Calculated properties

[PBEsol on HSE06 geometries] α-Al2O3 (R-3c), interstitial Cu, charge +3, spin 1, about S6 symmetry, nucleus: Cu with 6 O at 1.92 Å, part of the defect and with the most spin (remark: not checked against measurements): ⁶³Cu NQCC (eQV_zz/h) = -0.97 MHz
[PBEsol on HSE06 geometries] alpha-quartz silicon dioxide (P3221), substitutional carbon on the oxygen site paired with copper at an interstitial site, charge +1, spin 1, about C1 symmetry, nucleus: Cu with 1 C at 1.90 Å and 3 O at 2.05 to 2.11 Å, part of the defect, 1.9 Å from the atom with the most spin (remark: not checked against measurements; the ground state is unsure): ⁶³Cu NQCC (eQV_zz/h) = -34.7 MHz